Simulation summary

[r²SCAN+rVV10] H/Si0.5Ge0.5(100)-(2×1) at a coverage of one H on each dimer atom, etch step (*Ge)2(*GeH)Si(OH) + H2O(g) + H2O(g) → (*Ge)2Si(OH)2 + *GeH2 + H2O(g) (H2O breaking the Si-Ge dimer bond, with a second H2O as the proton's relay), at the Si atom initially bonded to one O (1.66 Å) and three Ge (2.39, 2.39, 2.46 Å), 2.46 Å bond cleaved, 1.22 nm² surface cell (remark: this method missed its lab check on barriers; one random arrangement of the alloy): activation energy Ea with respect to the adsorbed reactant state = 0.97 eV, transition state energy ETS referenced to the free reactants = 0.03 eV, E(TS) − E(adsorbed products) = 1.26 eV
[HSE06-D3(BJ)//r²SCAN+rVV10] α-cristobalite SiO2(101) with single silanols (one OH per surface Si) at 4.9 per nm², reaction O-Hf(OiPr)3* + H2O → O-Hf(OH)(OiPr)2* + iPrOH (co-reactant's ligand exchange; following O-H* + Hf(OiPr)4 → O-Hf(OiPr)3* + iPrOH; the grafted Hf is bonded to one O and one OH of the surface), surface supercell of 1.63 nm² (remark: r2SCAN+rVV10 missed its lab check on barriers; the reference surface relaxed to a lower form): energy barrier measured from the adsorbed state = 0.45 eV, relative energy of the transition state (zero = separated reactants) = -0.31 eV, reverse activation barrier measured from the adsorbed final state = 0.29 eV, ΔE‡_overall, largest rise from any state to a subsequent one, desorption step included = 0.93 eV
[rev-vdW-DF2//r²SCAN+rVV10] β-Si3N4(0001) surface with 6.0 NH2 groups and 6.0 NH groups per nm², etch step (*N)SnF3 + HCl(g) → *NH + SnClF3(g) (HCl breaking the last Sn-N back bond; once the site has reacted with 2 HF; Sn in place of the reacting Si atom; the site also has a dative bond to *NH; the site also has a dative bond to *NH2), in-plane cell area of 1.50 nm² (remark: r2SCAN+rVV10 missed its lab check on barriers; a higher saddle may lie on the way; the saddle covers only a later part of the step): activation energy Ea with respect to the adsorbed reactant state = 0.75 eV, transition state energy ETS referenced to the free reactants = 0.21 eV, ΔE_overall (maximum of later-state minus earlier-state energy, incl. desorption) = 1.71 eV
[RPBE//r²SCAN+rVV10] bare silicon (001) wafer surface, 2×1 reconstructed, reaction B2H6(g) → BH3* + BH3* (dissociative adsorption; the two halves go to opposite ends of two neighbouring dimers) at whichever two nearby dimer atoms give the lowest path (bare Si and bare Si), surface supercell of 2.36 nm² (remark: r2SCAN+rVV10 missed its lab check on barriers): ΔE‡ (from an intermediate) = 0.76 eV, relative energy of the transition state (zero = separated reactants) = 0.52 eV, backward reaction barrier = 1.07 eV
[ωB97M-V//r²SCAN+rVV10] amorphous HfO2 surface bearing 6.7 OH groups per nm², reaction benzotriazole → C6H4N3* + H* (by N-H scission), supercell area of 1.19 nm² (remark: r2SCAN+rVV10 missed its lab check on barriers; one patch of a glass that a learned potential made): reaction barrier from the adsorbed state = 0.19 eV, ΔETS (vs. separated reactants) = -1.44 eV
[RPBE//r²SCAN+rVV10] otherwise clean GaAs(001)-β2(2×4) surface, reaction H2(g) + Cl* → H* + HCl(g) (exchange with a surface group; the molecule's H atom bonds to the surface group's Cl atom, and the rest of the molecule stays on the surface) at a surface Ga atom at the trench's edge, H* on an As next to the site, 2.55 nm² cell (remark: not checked against measurements): energy barrier measured from the adsorbed state = 1.69 eV, relative energy of the transition state (zero = separated reactants) = 1.77 eV, reverse activation barrier measured from the adsorbed final state = 0.93 eV, ΔE‡_overall, largest rise from any state to a subsequent one, desorption step included = 1.77 eV
[RPBE//r²SCAN+rVV10] bilayer-stepped 4H-SiC(000-1), otherwise H-saturated, reaction CH3* + H* → CH2* + H2(g) (elimination from an adsorbed fragment; the group's H leaves with the other site's H, and its C atom bonds to that site) at two neighbouring atoms of a step's edge (Si-CH3 and Si-H), surface supercell of 2.62 nm² (remark: not checked against measurements): E_act = 3.78 eV, reverse activation barrier measured from the adsorbed final state = 1.44 eV